Calculated properties

| Formula | Symmetry | System | Method | Remark | Result |
|---|---|---|---|---|---|
| substitutional oxygen impurity on a host site 0.8 Å below the stepped (10-15) face of ruthenium | - | O relaxes off the site | BEEF-vdW on rescaled rev-vdW-DF2 geometries | the same calculation in rev-vdW-DF2 missed its lab check on pure metals; metastable, as the impurity lies lower away from the site | substitutional formation energy E$_{f}$ (μ_O from gaseous H$_{2}$O minus H$_{2}$, μ_Ru from bulk solid Ru) 1.27 eV; solute segregation energy (zero at the corresponding site 3.9 Å deep, negative where this site is more stable) -2.44 eV |
| BaRhGe3 | I4mm | r2SCAN structure | PBEsol + Boltzmann transport with a constant relaxation time | the same calculation in r2SCAN missed its lab check on Hall coefficients for a constant mean free path; a component's sign depends on the scattering that is assumed | ordinary R$_{H}$ at 295 K (H ∥ a, low-field limit, negative if electron-like) 2.17 ×10⁻¹⁰ m³/C; 295 K low-field ordinary Hall coefficient (B along c, electrons negative, holes positive) 2.66 ×10⁻¹⁰ m³/C; directional mean of the ordinary Hall coefficient for ω$_{cτ}$ ≪ 1 at 295 K (R$_{H}$ < 0 for electrons) 2.33 ×10⁻¹⁰ m³/C |
| the reaction SiH2OCH(CH3)2* → SiHOCH(CH3)2* + H* on Si-terminated C49-TiSi2(021) (axes a < c < b) | - | - | harmonic transition-state theory on r2SCAN+rVV10//rev-vdW-DF2 | the same calculation in rev-vdW-DF2 missed its lab check on barriers | log₁₀ of the forward rate constant k$_{f}$ (s⁻¹) at 200 °C 7.5; log₁₀ of the forward rate constant k$_{f}$ (s⁻¹) at 300 °C 8.5; log₁₀ of the forward rate constant k$_{f}$ (s⁻¹) at 400 °C 9.1 |
| a shorted capacitor of polar (Pca21) HfO2 (001) between Nb-ended NbN(111) electrodes | - | 8 cation planes thick, rock-salt NbN strained to fit the film, abrupt single-domain model, polarization counted from cubic fluorite | TASK on r2SCAN+rVV10 geometries | not checked against measurements | internal electric field along the film normal (positive along the polarization) 4.0 MV/cm |
| beta-silicon nitride | - | carbon–oxygen complex (C$_{N}$–O$_{N}$), charge 0, on the N site with 3 Si at 1.73 to 1.74 Å and the N site with 3 Si at 1.73 Å, atom: Si with 1 C at 1.71 Å, 2 N at 1.73 Å and 1 O at 1.86 Å, 1.7 Å from the defect | HSE06 ΔSCF on r2SCAN geometries | such values missed their lab check; the frozen core may make Si's shifts 10 to 20% too large | ΔE$_{B}$(Si 2p) relative to the perfect crystal -0.26 eV |
| clean TiN(100) surface | - | reaction MoO2Cl2 → MoO2Cl* + Cl* at a full inhibitor layer of butylphosphonic acid (bound by BuPO3H2 → PC4H10O3* + ½ H2; 5.6 per nm²), less one molecule per cell,, 1.78 nm² cell | rev-vdW-DF2//r2SCAN+rVV10 | not checked against measurements | transition-state level, with the zero of energy at the separated reactants 0.60 eV; ΔE$_{TS}$ = E$_{TS}$(with inhibitor) − E$_{TS}$(without inhibitor), best site on each surface 3.85 eV; adsorbed-product state energy with respect to the isolated reactants 0.19 eV |
| diamond cubic silicon | - | substitutional titanium dopant, charge -1, spin 1/2, about D2d symmetry, nucleus: Si with 3 Si at 2.33 to 2.34 Å and 1 Ti at 2.50 Å, 2.5 Å from the atom with the most spin, mean of 4 alike | HSE06 | sensitive to the k-mesh; the isotropic part lacks core polarization | smallest-magnitude principal value of the ²⁹Si hyperfine tensor 33.9 MHz; median-magnitude eigenvalue of A(²⁹Si) 34.7 MHz; ²⁹Si A-tensor eigenvalue of greatest magnitude 38.8 MHz |
| amorphous InGaZnO$_{4}$ quenched at 3 K/ps | - | In atom (with a share of the trapped electrons; neighbours O at 2.08, 2.26, 2.27 and 2.49 Å; nearest metal Ga at 2.61 Å; 1.78 Å from the defect) at an O vacancy (charge 0; the missing O was bonded to 1 In, 1 Ga and 1 Zn; nearest metals Ga at 1.5 Å, Zn at 1.8 Å, In at 1.8 Å, In at 3.4 Å and Zn at 3.4 Å) | HSE06 on r2SCAN geometries | such values missed their lab check, which had only other elements; a learned potential made the glass | ¹¹⁵In C_Q -436 MHz; electric field gradient asymmetry parameter 0.66 |
| loss of NH$_{3}$ from gas-phase SiF(NH$_{3}$)⁺ to form SiF⁺ | - | - | ωB97M-V//ωB97X-D3(BJ) | not checked against measurements | dissociation energy D_0 2.12 eV |
| clean (001) surface of germanium with 2×1 periodicity | - | reaction SiHCl3(g) → SiCl3* + H* (dissociative adsorption) at neighbouring atoms of two dimers in one row (bare Ge and bare Ge), 2.56 nm² cell | transition-state theory on RPBE//r2SCAN+rVV10 | r2SCAN+rVV10 missed its lab check on barriers | log10 r (r in s⁻¹ per free site), from the gas phase at 1 Torr and 300 °C -5.7; log10 r (r in s⁻¹ per free site), from the gas phase at 1 Torr and 400 °C -4.6; log10 r (r in s⁻¹ per free site), from the gas phase at 1 Torr and 500 °C -3.9 |
| alpha-quartz silica | - | hafnium–vacancy complex (Hf$_{Si}$–Va$_{O}$), charge -1, spin 1/2, about C1 symmetry, nucleus: Hf with 3 O at 1.96 to 1.97 Å and 1 Si at 2.62 Å, part of the defect and with the most spin | HSE06 | hardly checked against measurements for such a metal; a lower, rearranged state exists; the orbital term is left out, and may be large; the isotropic part lacks core polarization | smallest-magnitude principal value of the ¹⁷⁷Hf hyperfine tensor -9.03 MHz; hafnium-177 hyperfine interaction tensor eigenvalue with the middle absolute value 23.4 MHz; ¹⁷⁷Hf HFC principal value A$_{ii}$ (greatest in magnitude) 65.7 MHz |
| gaseous WF2Cl3⁻ | - | triplet, anion of: trichlorodifluorotungsten | PBE0-D3(BJ)//ωB97X-D3(BJ) | the singlet is spin-contaminated, so the true gap is probably about twice this | E(singlet) − E(triplet) 0.30 eV |